Calculated properties

RaMnTeO6 (space group P312) by GGA-PBEsol => largest single-site spin moment (m_max) 2.495 Bohr magnetons
Nb₄W₃ (space group P1, #1), neutral tungsten vacancy defect (next to 9 Nb and 5 W), supercell of 35 atoms, under tungsten-rich conditions by GGA-PBEsol (remark: doubtful: it relaxed to a cell whose proportions differ from the given one's by over 8%) => E_f 3.57 eV
Nb₂WSi₃C₆ (space group P3m1, #156), neutral niobium-on-tungsten antisite, 48-atom supercell by optB88-vdW => DOS within ~0.4 eV of E_F 0.269 states/eV per atom
Mn2CoGe (space group P4/mmm), As substituting for Ge, 1 in 8 by PBEsol+DMFT => max. long-lived d moment (PM state) 2.408 Bohr magnetons, largest unscreened (instantaneous) d-shell local moment 2.884 Bohr magnetons
Ba₂SrAg (space group Pnma, #62), (010) surface, film 16.6 angstroms in thickness by HSE => DOS within ~0.2 eV of E_F 1.135 states/eV per atom
CuAgB₂F₁₀ (space group P4, #75) by HSE => largest single-site spin moment (m_max) 0.888 Bohr magnetons
Nb₂AuC (space group R-3m, #166), neutral gold vacancy defect, 28-atom supercell by WC => DOS within ~0.4 eV of E_F 0.546 states/eV per atom
RuCd₂C₆N₆ (space group P-31m, #162), arsenic-for-nitrogen substitution, substitution level 1/18 by r2SCAN+D3(BJ)-ATM => substitutional energy 3.35 eV
Sn₃AsTe₂, (110) thin film, about 12 Å thick, orientation given in the ordered crystal's axes, with titanium in place of the outermost tin by GGA-PBEsol => avg. NN distance r_NN 2.766 Å, z_max − z_min of the atomic positions 9.306 Å, d_NN between a substituted site and the rest of the film 2.640 Å
CsRbMg₂Sb₂ (space group P4mm, #99), neutral magnesium vacancy defect, 24-atom supercell, elemental reference states by SCAN (remark: doubtful: it includes the strain energy of another functional's geometry) => E_f 2.50 eV
Nb3W2Mo4 (space group P-3m1), V substituting for Mo (next to 4 Nb and 4 W), 1 in 16 by r²SCAN => substitutional energy 0.10 eV
ScInZnN (space group Cmcm, #63) by r²SCAN => DOS within ~0.4 eV of E_F 0.275 states/eV per atom